Calculations on HfGa2 on AlN(000-1) with r²SCAN yield an interfacial energy γ of 1.99 J/m². Calculations on Pnma NiGe(001) on 4H SiC(11-20) with r2SCAN+rVV10 (remark: this method failed a lab check: work of separation) yield an ideal work of separation (W_sep) of 2.50 J/m². Calculations on I41md TaP(101) on C2/c LuNbO4(110) with r2SCAN+rVV10 (remark: this method failed a lab check: work of separation) yield an ideal work of separation (W_sep) of 1.22 J/m². With r2SCAN+rVV10, we obtain for t-HfO₂(001)/MnF₂(100) an ideal work of separation (W_sep) of 1.55 J/m², a shortest film–substrate distance of 2.00 Å and an interfacial dipole energy of 1.11 eV.